First-principles data

- triclinic BaGa2S6Si (P1, triclinic), temperature: 300, grain: 20, mass of: Ba, mass: 20.0: Boltzmann equation in r²SCAN, with Ba's mass set to 20 off-diagonal share of the phonon thermal conductivity at 300 K from r2SCAN Boltzmann transport with one atomic species assigned a different mass 7.93 %, four-phonon scattering fraction for heat-carrying modes at 300 K from the Boltzmann transport equation with r2SCAN and an altered atomic mass for one element 8.5 %, phonon mean free path at 50% cumulative lattice thermal conductivity at 300 K (BTE, r2SCAN, one element's mass changed) 15.9 nm, lattice thermal conductivity along the a axis at 300 K from the Boltzmann transport equation in r2SCAN with the atomic mass of one element changed 1.77 W/m·K, b-axis lattice thermal conductivity at 300 K (BTE, r2SCAN) with the atomic mass of one element changed 1.79 W/m·K, c-axis lattice thermal conductivity at 300 K from the Boltzmann transport equation in r2SCAN with the atomic mass of one element altered 1.79 W/m·K
- CuIn5Se4S4 (P-42m), temperature: 300, mass of: S, mass: 79.0: Boltzmann equation in r²SCAN, with S's mass set to 79 off-diagonal share of the phonon thermal conductivity at 300 K from r2SCAN Boltzmann transport with one atomic species assigned a different mass 3.73 %, four-phonon scattering fraction for heat-carrying modes at 300 K from the Boltzmann transport equation with r2SCAN and an altered atomic mass for one element 17.4 %, phonon mean free path at 50% cumulative lattice thermal conductivity at 300 K (BTE, r2SCAN, one element's mass changed) 63.4 nm, lattice thermal conductivity along the a axis at 300 K from the Boltzmann transport equation in r2SCAN with the atomic mass of one element changed 3.60 W/m·K, b-axis lattice thermal conductivity at 300 K (BTE, r2SCAN) with the atomic mass of one element changed 3.60 W/m·K, c-axis lattice thermal conductivity at 300 K from the Boltzmann transport equation in r2SCAN with the atomic mass of one element altered 2.96 W/m·K
- orthorhombic CdCu2S4Si (Pmn21, orthorhombic), temperature: 300, mass of: Cd, mass: 65.4: Boltzmann equation in r²SCAN, with Cd's mass set to 65.4 off-diagonal share of the phonon thermal conductivity at 300 K from r2SCAN Boltzmann transport with one atomic species assigned a different mass 4.00 %, four-phonon scattering fraction for heat-carrying modes at 300 K from the Boltzmann transport equation with r2SCAN and an altered atomic mass for one element 13.0 %, phonon mean free path at 50% cumulative lattice thermal conductivity at 300 K (BTE, r2SCAN, one element's mass changed) 128.0 nm, lattice thermal conductivity along the a axis at 300 K from the Boltzmann transport equation in r2SCAN with the atomic mass of one element changed 4.22 W/m·K, b-axis lattice thermal conductivity at 300 K (BTE, r2SCAN) with the atomic mass of one element changed 3.55 W/m·K, c-axis lattice thermal conductivity at 300 K from the Boltzmann transport equation in r2SCAN with the atomic mass of one element altered 4.55 W/m·K
- orthorhombic sodium silver antimonide (Na2AgSb) (Cmcm, orthorhombic), temperature: 300, mass of: Ag, mass: 197.0: Boltzmann equation in r²SCAN, with Ag's mass set to 197 off-diagonal share of the phonon thermal conductivity at 300 K from r2SCAN Boltzmann transport with one atomic species assigned a different mass 9.63 %, four-phonon scattering fraction for heat-carrying modes at 300 K from the Boltzmann transport equation with r2SCAN and an altered atomic mass for one element 15.9 %, phonon mean free path at 50% cumulative lattice thermal conductivity at 300 K (BTE, r2SCAN, one element's mass changed) 19.4 nm, lattice thermal conductivity along the a axis at 300 K from the Boltzmann transport equation in r2SCAN with the atomic mass of one element changed 1.00 W/m·K, b-axis lattice thermal conductivity at 300 K (BTE, r2SCAN) with the atomic mass of one element changed 0.92 W/m·K, c-axis lattice thermal conductivity at 300 K from the Boltzmann transport equation in r2SCAN with the atomic mass of one element altered 1.38 W/m·K
- ZnPt3O6 (Cmmm), temperature: 300, mass of: Zn, mass: 1.0: Boltzmann equation in r²SCAN, with Zn's mass set to 1 off-diagonal share of the phonon thermal conductivity at 300 K from r2SCAN Boltzmann transport with one atomic species assigned a different mass 0.00 %, four-phonon scattering fraction for heat-carrying modes at 300 K from the Boltzmann transport equation with r2SCAN and an altered atomic mass for one element 4.0 %, phonon mean free path at 50% cumulative lattice thermal conductivity at 300 K (BTE, r2SCAN, one element's mass changed) 186.2 nm, lattice thermal conductivity along the a axis at 300 K from the Boltzmann transport equation in r2SCAN with the atomic mass of one element changed 61.88 W/m·K, b-axis lattice thermal conductivity at 300 K (BTE, r2SCAN) with the atomic mass of one element changed 47.03 W/m·K, c-axis lattice thermal conductivity at 300 K from the Boltzmann transport equation in r2SCAN with the atomic mass of one element altered 88.19 W/m·K
- rhombohedral actinium sulfide (Ac2S3) (R-3c, rhombohedral), temperature: 300, mass of: Ac, mass: 114.8: Boltzmann equation in r²SCAN, with Ac's mass set to 114.8 off-diagonal share of the phonon thermal conductivity at 300 K from r2SCAN Boltzmann transport with one atomic species assigned a different mass 4.28 %, four-phonon scattering fraction for heat-carrying modes at 300 K from the Boltzmann transport equation with r2SCAN and an altered atomic mass for one element 5.9 %, phonon mean free path at 50% cumulative lattice thermal conductivity at 300 K (BTE, r2SCAN, one element's mass changed) 53.2 nm, lattice thermal conductivity along the a axis at 300 K from the Boltzmann transport equation in r2SCAN with the atomic mass of one element changed 3.97 W/m·K, b-axis lattice thermal conductivity at 300 K (BTE, r2SCAN) with the atomic mass of one element changed 3.97 W/m·K, c-axis lattice thermal conductivity at 300 K from the Boltzmann transport equation in r2SCAN with the atomic mass of one element altered 3.52 W/m·K
- wurtz-stannite Cu2HgS4Si, temperature: 300, mass of: Hg, mass: 63.5: Boltzmann equation in r²SCAN, with Hg's mass set to 63.5 off-diagonal share of the phonon thermal conductivity at 300 K from r2SCAN Boltzmann transport with one atomic species assigned a different mass 7.12 %, four-phonon scattering fraction for heat-carrying modes at 300 K from the Boltzmann transport equation with r2SCAN and an altered atomic mass for one element 20.0 %, phonon mean free path at 50% cumulative lattice thermal conductivity at 300 K (BTE, r2SCAN, one element's mass changed) 106.8 nm, lattice thermal conductivity along the a axis at 300 K from the Boltzmann transport equation in r2SCAN with the atomic mass of one element changed 2.48 W/m·K, b-axis lattice thermal conductivity at 300 K (BTE, r2SCAN) with the atomic mass of one element changed 1.95 W/m·K, c-axis lattice thermal conductivity at 300 K from the Boltzmann transport equation in r2SCAN with the atomic mass of one element altered 2.63 W/m·K
- Ho3ScO6 (R-3), temperature: 300, mass of: Sc, mass: 164.9: Boltzmann equation in r²SCAN, with Sc's mass set to 164.9 off-diagonal share of the phonon thermal conductivity at 300 K from r2SCAN Boltzmann transport with one atomic species assigned a different mass 4.00 %, four-phonon scattering fraction for heat-carrying modes at 300 K from the Boltzmann transport equation with r2SCAN and an altered atomic mass for one element 3.0 %, phonon mean free path at 50% cumulative lattice thermal conductivity at 300 K (BTE, r2SCAN, one element's mass changed) 118.7 nm, lattice thermal conductivity along the a axis at 300 K from the Boltzmann transport equation in r2SCAN with the atomic mass of one element changed 12.62 W/m·K, b-axis lattice thermal conductivity at 300 K (BTE, r2SCAN) with the atomic mass of one element changed 12.62 W/m·K, c-axis lattice thermal conductivity at 300 K from the Boltzmann transport equation in r2SCAN with the atomic mass of one element altered 11.57 W/m·K
- monoclinic Cu2SiS3 (Cc), temperature: 300, mass of: S, mass: 127.6: Boltzmann equation in r²SCAN, with S's mass set to 127.6 off-diagonal share of the phonon thermal conductivity at 300 K from r2SCAN Boltzmann transport with one atomic species assigned a different mass 3.38 %, four-phonon scattering fraction for heat-carrying modes at 300 K from the Boltzmann transport equation with r2SCAN and an altered atomic mass for one element 11.0 %, phonon mean free path at 50% cumulative lattice thermal conductivity at 300 K (BTE, r2SCAN, one element's mass changed) 122.7 nm, lattice thermal conductivity along the a axis at 300 K from the Boltzmann transport equation in r2SCAN with the atomic mass of one element changed 4.70 W/m·K, b-axis lattice thermal conductivity at 300 K (BTE, r2SCAN) with the atomic mass of one element changed 4.16 W/m·K, c-axis lattice thermal conductivity at 300 K from the Boltzmann transport equation in r2SCAN with the atomic mass of one element altered 4.93 W/m·K
- half-Heusler NiSnTh, temperature: 300, mass of: Th, mass: 152.7: Boltzmann equation in r²SCAN, with Th's mass set to 152.7 off-diagonal share of the phonon thermal conductivity at 300 K from r2SCAN Boltzmann transport with one atomic species assigned a different mass 1.46 %, four-phonon scattering fraction for heat-carrying modes at 300 K from the Boltzmann transport equation with r2SCAN and an altered atomic mass for one element 13.7 %, phonon mean free path at 50% cumulative lattice thermal conductivity at 300 K (BTE, r2SCAN, one element's mass changed) 23.2 nm, lattice thermal conductivity along the a axis at 300 K from the Boltzmann transport equation in r2SCAN with the atomic mass of one element changed 7.80 W/m·K, b-axis lattice thermal conductivity at 300 K (BTE, r2SCAN) with the atomic mass of one element changed 7.80 W/m·K, c-axis lattice thermal conductivity at 300 K from the Boltzmann transport equation in r2SCAN with the atomic mass of one element altered 7.80 W/m·K
- trigonal InSe3Si (P-31m, trigonal), temperature: 300, mass of: In, mass: 27.0: Boltzmann equation in r²SCAN+rVV10, with In's mass set to 27 off-diagonal share of the phonon thermal conductivity at 300 K from r2SCAN Boltzmann transport with one atomic species assigned a different mass 3.15 %, four-phonon scattering fraction for heat-carrying modes at 300 K from the Boltzmann transport equation with r2SCAN and an altered atomic mass for one element 6.0 %, phonon mean free path at 50% cumulative lattice thermal conductivity at 300 K (BTE, r2SCAN, one element's mass changed) 59.1 nm, lattice thermal conductivity along the a axis at 300 K from the Boltzmann transport equation in r2SCAN with the atomic mass of one element changed 8.00 W/m·K, b-axis lattice thermal conductivity at 300 K (BTE, r2SCAN) with the atomic mass of one element changed 8.00 W/m·K, c-axis lattice thermal conductivity at 300 K from the Boltzmann transport equation in r2SCAN with the atomic mass of one element altered 1.72 W/m·K
- trigonal magnesium zinc phosphide (Mg2ZnP2) (P3m1, trigonal), temperature: 300, mass of: Zn, mass: 24.3: Boltzmann equation in r²SCAN+rVV10, with Zn's mass set to 24.3 off-diagonal share of the phonon thermal conductivity at 300 K from r2SCAN Boltzmann transport with one atomic species assigned a different mass 9.76 %, four-phonon scattering fraction for heat-carrying modes at 300 K from the Boltzmann transport equation with r2SCAN and an altered atomic mass for one element 14.3 %, phonon mean free path at 50% cumulative lattice thermal conductivity at 300 K (BTE, r2SCAN, one element's mass changed) 13.3 nm, lattice thermal conductivity along the a axis at 300 K from the Boltzmann transport equation in r2SCAN with the atomic mass of one element changed 3.24 W/m·K, b-axis lattice thermal conductivity at 300 K (BTE, r2SCAN) with the atomic mass of one element changed 3.24 W/m·K, c-axis lattice thermal conductivity at 300 K from the Boltzmann transport equation in r2SCAN with the atomic mass of one element altered 1.98 W/m·K
- BaY2PdO5 (P4/mbm), temperature: 300, mass of: Ba, mass: 40.0: Boltzmann equation in r²SCAN, with Ba's mass set to 40 off-diagonal share of the phonon thermal conductivity at 300 K from r2SCAN Boltzmann transport with one atomic species assigned a different mass 14.16 %, four-phonon scattering fraction for heat-carrying modes at 300 K from the Boltzmann transport equation with r2SCAN and an altered atomic mass for one element 10.0 %, phonon mean free path at 50% cumulative lattice thermal conductivity at 300 K (BTE, r2SCAN, one element's mass changed) 11.9 nm, lattice thermal conductivity along the a axis at 300 K from the Boltzmann transport equation in r2SCAN with the atomic mass of one element changed 3.17 W/m·K, b-axis lattice thermal conductivity at 300 K (BTE, r2SCAN) with the atomic mass of one element changed 3.17 W/m·K, c-axis lattice thermal conductivity at 300 K from the Boltzmann transport equation in r2SCAN with the atomic mass of one element altered 4.79 W/m·K
- trigonal calcium tantalum oxide (Ca4Ta2O9) (P-3c1, trigonal), temperature: 300, mass of: Ca, mass: 65.4: Boltzmann equation in r²SCAN, with Ca's mass set to 65.4 off-diagonal share of the phonon thermal conductivity at 300 K from r2SCAN Boltzmann transport with one atomic species assigned a different mass 9.70 %, four-phonon scattering fraction for heat-carrying modes at 300 K from the Boltzmann transport equation with r2SCAN and an altered atomic mass for one element 3.8 %, phonon mean free path at 50% cumulative lattice thermal conductivity at 300 K (BTE, r2SCAN, one element's mass changed) 43.2 nm, lattice thermal conductivity along the a axis at 300 K from the Boltzmann transport equation in r2SCAN with the atomic mass of one element changed 4.36 W/m·K, b-axis lattice thermal conductivity at 300 K (BTE, r2SCAN) with the atomic mass of one element changed 4.36 W/m·K, c-axis lattice thermal conductivity at 300 K from the Boltzmann transport equation in r2SCAN with the atomic mass of one element altered 4.98 W/m·K
- Tm3Sc2Al3O12 (Ia-3d), temperature: 300, grain: 20, mass of: Tm, mass: 87.6: Boltzmann equation in r²SCAN, with Tm's mass set to 87.6 off-diagonal share of the phonon thermal conductivity at 300 K from r2SCAN Boltzmann transport with one atomic species assigned a different mass 22.08 %, four-phonon scattering fraction for heat-carrying modes at 300 K from the Boltzmann transport equation with r2SCAN and an altered atomic mass for one element 3.4 %, phonon mean free path at 50% cumulative lattice thermal conductivity at 300 K (BTE, r2SCAN, one element's mass changed) 54.4 nm, lattice thermal conductivity along the a axis at 300 K from the Boltzmann transport equation in r2SCAN with the atomic mass of one element changed 4.99 W/m·K, b-axis lattice thermal conductivity at 300 K (BTE, r2SCAN) with the atomic mass of one element changed 4.99 W/m·K, c-axis lattice thermal conductivity at 300 K from the Boltzmann transport equation in r2SCAN with the atomic mass of one element altered 4.99 W/m·K
- rhombohedral calcium mercury oxide (CaHgO2) (R-3m, rhombohedral), temperature: 300, mass of: Hg, mass: 40.0: Boltzmann equation in r²SCAN, with Hg's mass set to 40 off-diagonal share of the phonon thermal conductivity at 300 K from r2SCAN Boltzmann transport with one atomic species assigned a different mass 0.80 %, four-phonon scattering fraction for heat-carrying modes at 300 K from the Boltzmann transport equation with r2SCAN and an altered atomic mass for one element 7.4 %, phonon mean free path at 50% cumulative lattice thermal conductivity at 300 K (BTE, r2SCAN, one element's mass changed) 50.6 nm, lattice thermal conductivity along the a axis at 300 K from the Boltzmann transport equation in r2SCAN with the atomic mass of one element changed 18.41 W/m·K, b-axis lattice thermal conductivity at 300 K (BTE, r2SCAN) with the atomic mass of one element changed 18.41 W/m·K, c-axis lattice thermal conductivity at 300 K from the Boltzmann transport equation in r2SCAN with the atomic mass of one element altered 27.51 W/m·K
- trigonal LuO6SbSn (P312, trigonal), temperature: 300, mass of: Lu, mass: 45.0: Boltzmann equation in r²SCAN, with Lu's mass set to 45 off-diagonal share of the phonon thermal conductivity at 300 K from r2SCAN Boltzmann transport with one atomic species assigned a different mass 1.49 %, four-phonon scattering fraction for heat-carrying modes at 300 K from the Boltzmann transport equation with r2SCAN and an altered atomic mass for one element 2.3 %, phonon mean free path at 50% cumulative lattice thermal conductivity at 300 K (BTE, r2SCAN, one element's mass changed) 62.6 nm, lattice thermal conductivity along the a axis at 300 K from the Boltzmann transport equation in r2SCAN with the atomic mass of one element changed 17.21 W/m·K, b-axis lattice thermal conductivity at 300 K (BTE, r2SCAN) with the atomic mass of one element changed 17.21 W/m·K, c-axis lattice thermal conductivity at 300 K from the Boltzmann transport equation in r2SCAN with the atomic mass of one element altered 10.90 W/m·K
- Ba3(BO3)P (P63/mmc), temperature: 300, mass of: P, mass: 121.8: Boltzmann equation in r²SCAN+rVV10, with P's mass set to 121.8 off-diagonal share of the phonon thermal conductivity at 300 K from r2SCAN Boltzmann transport with one atomic species assigned a different mass 8.42 %, four-phonon scattering fraction for heat-carrying modes at 300 K from the Boltzmann transport equation with r2SCAN and an altered atomic mass for one element 12.1 %, phonon mean free path at 50% cumulative lattice thermal conductivity at 300 K (BTE, r2SCAN, one element's mass changed) 14.4 nm, lattice thermal conductivity along the a axis at 300 K from the Boltzmann transport equation in r2SCAN with the atomic mass of one element changed 1.82 W/m·K, b-axis lattice thermal conductivity at 300 K (BTE, r2SCAN) with the atomic mass of one element changed 1.82 W/m·K, c-axis lattice thermal conductivity at 300 K from the Boltzmann transport equation in r2SCAN with the atomic mass of one element altered 1.41 W/m·K
- monoclinic Ga2O3, temperature: 300, mass of: O, mass: 4.0: Boltzmann equation in r²SCAN, with O's mass set to 4 off-diagonal share of the phonon thermal conductivity at 300 K from r2SCAN Boltzmann transport with one atomic species assigned a different mass 0.70 %, four-phonon scattering fraction for heat-carrying modes at 300 K from the Boltzmann transport equation with r2SCAN and an altered atomic mass for one element 3.8 %, phonon mean free path at 50% cumulative lattice thermal conductivity at 300 K (BTE, r2SCAN, one element's mass changed) 89.1 nm, lattice thermal conductivity along the a axis at 300 K from the Boltzmann transport equation in r2SCAN with the atomic mass of one element changed 22.33 W/m·K, b-axis lattice thermal conductivity at 300 K (BTE, r2SCAN) with the atomic mass of one element changed 38.21 W/m·K, c-axis lattice thermal conductivity at 300 K from the Boltzmann transport equation in r2SCAN with the atomic mass of one element altered 28.25 W/m·K
- orthorhombic KO6Te2Y (Pnma, orthorhombic), temperature: 300, mass of: K, mass: 85.5: Boltzmann equation in r²SCAN, with K's mass set to 85.5 off-diagonal share of the phonon thermal conductivity at 300 K from r2SCAN Boltzmann transport with one atomic species assigned a different mass 44.51 %, four-phonon scattering fraction for heat-carrying modes at 300 K from the Boltzmann transport equation with r2SCAN and an altered atomic mass for one element 27.0 %, phonon mean free path at 50% cumulative lattice thermal conductivity at 300 K (BTE, r2SCAN, one element's mass changed) 3.2 nm, lattice thermal conductivity along the a axis at 300 K from the Boltzmann transport equation in r2SCAN with the atomic mass of one element changed 0.66 W/m·K, b-axis lattice thermal conductivity at 300 K (BTE, r2SCAN) with the atomic mass of one element changed 1.25 W/m·K, c-axis lattice thermal conductivity at 300 K from the Boltzmann transport equation in r2SCAN with the atomic mass of one element altered 0.60 W/m·K
- rhombohedral InPSeZn (R3m, rhombohedral), temperature: 300, mass of: Se, mass: 32.1: Boltzmann equation in r²SCAN, with Se's mass set to 32.1 off-diagonal share of the phonon thermal conductivity at 300 K from r2SCAN Boltzmann transport with one atomic species assigned a different mass 0.56 %, four-phonon scattering fraction for heat-carrying modes at 300 K from the Boltzmann transport equation with r2SCAN and an altered atomic mass for one element 20.1 %, phonon mean free path at 50% cumulative lattice thermal conductivity at 300 K (BTE, r2SCAN, one element's mass changed) 379.6 nm, lattice thermal conductivity along the a axis at 300 K from the Boltzmann transport equation in r2SCAN with the atomic mass of one element changed 23.60 W/m·K, b-axis lattice thermal conductivity at 300 K (BTE, r2SCAN) with the atomic mass of one element changed 23.60 W/m·K, c-axis lattice thermal conductivity at 300 K from the Boltzmann transport equation in r2SCAN with the atomic mass of one element altered 24.14 W/m·K
- rhombohedral HgSeTeZn (R3m, rhombohedral), temperature: 300, mass of: Hg, mass: 112.4: Boltzmann equation in r²SCAN+rVV10, with Hg's mass set to 112.4 off-diagonal share of the phonon thermal conductivity at 300 K from r2SCAN Boltzmann transport with one atomic species assigned a different mass 5.61 %, four-phonon scattering fraction for heat-carrying modes at 300 K from the Boltzmann transport equation with r2SCAN and an altered atomic mass for one element 37.9 %, phonon mean free path at 50% cumulative lattice thermal conductivity at 300 K (BTE, r2SCAN, one element's mass changed) 11.8 nm, lattice thermal conductivity along the a axis at 300 K from the Boltzmann transport equation in r2SCAN with the atomic mass of one element changed 1.86 W/m·K, b-axis lattice thermal conductivity at 300 K (BTE, r2SCAN) with the atomic mass of one element changed 1.86 W/m·K, c-axis lattice thermal conductivity at 300 K from the Boltzmann transport equation in r2SCAN with the atomic mass of one element altered 1.34 W/m·K
- triclinic Ga2O5Si (P-1, triclinic), temperature: 300, grain: 20, mass of: Si, mass: 72.6: Boltzmann equation in r²SCAN, with Si's mass set to 72.6 off-diagonal share of the phonon thermal conductivity at 300 K from r2SCAN Boltzmann transport with one atomic species assigned a different mass 7.57 %, four-phonon scattering fraction for heat-carrying modes at 300 K from the Boltzmann transport equation with r2SCAN and an altered atomic mass for one element 4.3 %, phonon mean free path at 50% cumulative lattice thermal conductivity at 300 K (BTE, r2SCAN, one element's mass changed) 79.4 nm, lattice thermal conductivity along the a axis at 300 K from the Boltzmann transport equation in r2SCAN with the atomic mass of one element changed 8.84 W/m·K, b-axis lattice thermal conductivity at 300 K (BTE, r2SCAN) with the atomic mass of one element changed 7.92 W/m·K, c-axis lattice thermal conductivity at 300 K from the Boltzmann transport equation in r2SCAN with the atomic mass of one element altered 8.82 W/m·K
- Cu2SiO3 (Cmc21), temperature: 300, mass of: Si, mass: 72.6: Boltzmann equation in r²SCAN, with Si's mass set to 72.6 off-diagonal share of the phonon thermal conductivity at 300 K from r2SCAN Boltzmann transport with one atomic species assigned a different mass 9.97 %, four-phonon scattering fraction for heat-carrying modes at 300 K from the Boltzmann transport equation with r2SCAN and an altered atomic mass for one element 20.6 %, phonon mean free path at 50% cumulative lattice thermal conductivity at 300 K (BTE, r2SCAN, one element's mass changed) 6.6 nm, lattice thermal conductivity along the a axis at 300 K from the Boltzmann transport equation in r2SCAN with the atomic mass of one element changed 4.72 W/m·K, b-axis lattice thermal conductivity at 300 K (BTE, r2SCAN) with the atomic mass of one element changed 2.69 W/m·K, c-axis lattice thermal conductivity at 300 K from the Boltzmann transport equation in r2SCAN with the atomic mass of one element altered 2.99 W/m·K